First-principles data

[PBEsol] (101) surface of α-cristobalite SiO2 with 4.9 Q³ silanols/nm², band of the Si-O stretch of OH bonded to La and Si (mixed with the Si-O stretch of OH bonded to Si; one mode per cell) at the reacting site before the step La-O-H* + HfCl4 → La-O-HfCl3* + HCl (earlier: LaCp3 binds at O-H and loses Cp as CpH, then H2O replaces the grafted group's Cp with OH, releasing CpH (twice)), cell covering 1.6 square nanometres (remark: not checked against measurements; other bonds also changed, which the equation doesn't show): infrared intensity per cell for polarization perpendicular to the surface = 7.1 km/mol